We ran r2SCAN+rVV10 on cubic Mg3CdTe4 [No. 215] (temperature: 300) and found that its r2SCAN-BTE phonon thermal conductivity at 300 K, maximised over all directions is 6.62 W/m·K, its average lattice thermal conductivity κL at 300 K without isotope scattering (Boltzmann transport equation, r2SCAN) is 6.79 W/m·K, its four-phonon scattering rate of heat-carrying phonons normalized to their total rate at 300 K (Boltzmann equation, r2SCAN functional) is 19.3 %, its thermal-conductivity-weighted median phonon mean free path at 300 K from r2SCAN BTE calculations is 122.1 nm, its lattice thermal conductivity κa at 300 K from r2SCAN BTE calculations is 6.62 W/m·K and its BTE-calculated b-direction phonon thermal conductivity κph at 300 K in r2SCAN is 6.62 W/m·K.
We ran GGA-PBEsol on Ni7Ir [Fm-3m] and found that its cell volume per atom is 10.9 A^3/atom.